1. MoO12Re3 (space group No. 123): MS2 (remark: doubtful) mean density of states in a window of roughly ±0.4 eV centred on E_F 0.204 states/eV per atom